Al4MgY in F-43m by HISS => density of states within about 0.2 eV of the Fermi level 0.488 states/eV per atom
anti-CdI2-type Ti2O in P-3m1, +2% uniaxial strain along [1-100], other dimensions held by LDA => density of states within about 0.2 eV of the Fermi level 0.365 states/eV per atom, mean Fermi velocity 3.713 10⁵ m/s, energy relative to the unstrained cell 5.227 meV/atom, uniaxial stress, positive in tension 6.990 GPa
VCr2 in C2/m by LDA => density of states within about 0.2 eV of the Fermi level 0.600 states/eV per atom
ZnNiTe in F-43m by HSE06 => density of states within about 0.2 eV of the Fermi level 0.176 states/eV per atom, mean Fermi velocity 5.179 10⁵ m/s, shear modulus (Hill average) 33.90 GPa, Young's modulus (Hill average) 91.36 GPa, elastic constant C11 136.1 GPa, elastic constant C12 81.69 GPa